## MoRu intermetallic (space group P-6m2), (11-20) slab, 4.1 Å thick layer
r2SCAN results
DOS within ~0.2 eV of EF: 1.135 states/eV per atom

## TiMoN2 (space group P-3m1), (10-10) surface, 9.8 Å film
PBE results
DOS within ~0.2 eV of EF: 0.447 states/eV per atom

## bct indium, (100) slab, 10.1 Å thick layer
PBEsol results
DOS within ~0.2 eV of EF: 0.507 states/eV per atom

## dicobalt silicide (space group Pnma), (010) slab, 7.4 Å thick layer
PBE results
DOS within ~0.2 eV of EF: 0.933 states/eV per atom
spin polarisation of the electronic states near the Fermi level: -46.53 %
largest single-site spin moment (m_max): 1.217 μ_B

## Cu₃Sn intermetallic (space group P6₃/mmc), (0001) slab, 6.4 Å thick layer
LDA results
DOS within ~0.2 eV of EF: 0.388 states/eV per atom

## Fe2P-type GePt₂
PBE results
DOS within ~0.2 eV of EF: 0.223 states/eV per atom

## hafnium tungsten oxide (HfWO₄) (space group Cmmm), (010) slab, 10.4 Å thick layer
WC results
DOS within ~0.2 eV of EF: 0.626 states/eV per atom

## tantalum titanium carbide (Ta₂TiC₃) (space group Immm)
BLYP results
DOS within ~0.2 eV of EF: 0.316 states/eV per atom

## AuCu3-type ScIn3 (space group Pm-3m), (111) surface, 7.7 Å film
PBEsol results
remark: doubtful
DOS within ~0.2 eV of EF: 0.673 states/eV per atom

## Hf₂RuNi intermetallic (space group Fm-3m), (110) slab, 4.5 Å thick layer
PBE results
DOS within ~0.2 eV of EF: 0.786 states/eV per atom

## molybdenum, (001) surface slab, approximately 8 Å thick, with W on the outermost Mo sites
r2SCAN results
DOS within ~0.2 eV of EF: 1.286 states/eV per atom

## TiS (space group P-6m2), (11-20) surface, 11.3 Å film
LDA results
DOS within ~0.2 eV of EF: 0.864 states/eV per atom